Simulation summary

Q: What does r²SCAN+rVV10 shifted to the HSE06 gap give for K2LiAlBi2 (Ibam)?
A: The calculated absorption onset relative to the band gap is 0.11 eV, the photon energy at which the direct absorption coefficient reaches 10 μm⁻¹ is 1.90 eV, the α at 589 nm (direct transitions only) is 14 per μm and the maximum theoretical PV efficiency for a 0.5-micrometer-thick absorber (direct absorption only) is 29.1 %.

Task: estimate the r²SCAN+rVV10 shifted to the HSE06 gap result for C4H10CaN2O5 (P-1).
Answer: n_∞ 1.61, electronic contribution to the dielectric constant 2.58, optical constant n at 589 nm 1.62, long-wavelength birefringence 0.104, optical birefringence at 589 nm 0.110 and constringence 63

Task: estimate the r2SCAN result for gadolinium metaborate (C2/c).
Answer: C11 204 GPa, C12 64.9 GPa, C13 116 GPa, C22 223 GPa, C23 130 GPa and C33 233 GPa

Q: What does r²SCAN+rVV10 give for PaSe6Tl2Zr2 (C2/m)?
A: The modulus of the Pa atomic spin moment with SO coupling is 0.86 μ_B, the modulus of the Zr atomic spin moment with SO coupling is 0.46 μ_B and the total spin magnetization with SOC is 2.85 μB per formula unit.

Q: What does r2SCAN give for Os3Sc2Si3Zr (Amm2)?
A: The principal component of the electric field gradient at the scandium site is -1.36 ×10²¹ V/m², the EFG asymmetry parameter η at the Sc site is 0.94, the absolute value of the nuclear quadrupole coupling constant of scandium is 7.21 MHz, the highest Sc NQR frequency is 1.40 MHz, the principal component of the electric field gradient at the zirconium site is -2.58 ×10²¹ V/m² and the EFG asymmetry parameter η at the Zr site is 0.82.

Q: What does r2SCAN give for Sr2CoH5 (I4mm)?
A: The in-plane (ab) electron effective mass is 1.5 m0 and the electron effective mass along c is 1.9 m0.

Q: What does r²SCAN+U give for BaO8V3 (P-1)?
A: The slope of E_g versus pressure is -16.8 meV/GPa, the calculated bandgap volume deformation potential α_V is 0.82 eV, the calculated V(∂E_g^dir/∂V) is 1.14 eV, the d ln M/d ln V is 0.15 and the bulk modulus of elasticity is 48.7 GPa.

Task: estimate the r²SCAN+U+rVV10 result for Br2Cl2Mo (C2/m).
Answer: minimum Mo–Cl interatomic distance 2.32 Å and minimum Mo–Br interatomic distance 2.59 Å

Q: What does r2SCAN give for Mo5Ta6W (Immm)?
A: The average net Bader charge per Ta atom is 0.58 e, the average net Bader charge per W atom is -0.84 e and the average net Bader charge per Mo atom is -0.53 e.

Q: What does r²SCAN+rVV10 give for Ba3Bi2F (Cmcm)?
A: The electron occupation of the 5p subshell per barium atom is 6.0, the centre of gravity of the occupied Ba 5p states with respect to the Fermi energy is -13.75 eV, the electron occupation of the 6s subshell per bismuth atom is 1.9, the centre of gravity of the occupied Bi 6s states with respect to the Fermi energy is -9.76 eV, the electron occupation of the 6p subshell per bismuth atom is 4.6 and the centre of gravity of the occupied Bi 6p states with respect to the Fermi energy is -1.20 eV.

Q: What does r2SCAN give for the Mössbauer signal from 99Ru nuclei in FeO6RuSn (P42nm)?
A: The isomeric shift of ruthenium referred to Ru metal is 0.04 mm/s, the e²qQ for Ru is 0.27 mm/s, the principal component of the electric field gradient at the ruthenium site is 3.50 ×10²¹ V/m² and the EFG asymmetry parameter η at the Ru site is 0.20.

Q: What does r2SCAN give for BFeNO (P4/nmm)?
A: The plasma energy is 1.54 eV, the √⟨v_F²⟩ is 2.88 ×10⁵ m/s, the ρ_0λ product is 64.0 ×10⁻¹⁶ Ω m², the smallest principal plasma frequency is 0.36 eV, the maximum plasma frequency is 1.87 eV and the ρλ product along the best axis is 43.3 ×10⁻¹⁶ Ω m².